single Hf adatom at a type-A step edge (square microfacet) of Al(111) | r2SCAN+rVV10 (remark: this method missed its lab check on metal adatoms; one such structure, met by chance) | free-atom-referenced adsorption energy once the atom has entered or restructured the surface: -6.716 eV
single Al adatom on clean GaN(101̄0) | r2SCAN+rVV10 (remark: this method missed its lab check on metal adatoms; one such structure, met by chance) | free-atom-referenced adsorption energy once the atom has entered or restructured the surface: -4.775 eV